First-principles data

Li3Sb (Immm) was studied in DFT (PBEsol), where its shear modulus (Hill average) equals 27.92 GPa, its Young's modulus (Hill average) equals 65.79 GPa, its Poisson's ratio (Hill average) equals 0.178, its longitudinal speed of sound in a polycrystal equals 4.538 km/s, its transverse speed of sound in a polycrystal equals 2.840 km/s and its elastic Debye temperature equals 361.5 K.
ScAgS2 (P-3m1) was studied in BEEF-vdW, where its bulk modulus equals 65 GPa.